Simulation summary

RbNaIn₂Br₄ (P2/m) by r2SCAN+SOC (remark: doubtful) -> hole conductivity effective mass (directional harmonic mean) 1.389 mₑ
BeCd₃Se₂Te₂ (Cmm2) by GLLB-SC (remark: doubtful) -> hole conductivity effective mass (directional harmonic mean) 0.613 mₑ
HfPt₂Se₅Te (Cm) by rVV10 (remark: doubtful: the gap is so narrow that the bands may be inverted) -> hole conductivity effective mass (directional harmonic mean) 0.549 mₑ
YAgSe₂ (P3̄m1) by WC -> hole conductivity effective mass (directional harmonic mean) 0.306 mₑ
TiZrSnS₆ (Cm) by DFT-LDA -> hole conductivity effective mass (directional harmonic mean) 0.927 mₑ
Cd2Zn3S2Se3 (R3m) by mTASK -> hole conductivity effective mass (directional harmonic mean) 0.514 mₑ
PtO₂F₂ (P1̄) by LDA+U -> hole conductivity effective mass (directional harmonic mean) 2.877 mₑ
Hf₂TiS₄Se₂ (Cm) by N12 -> hole conductivity effective mass (directional harmonic mean) 0.298 mₑ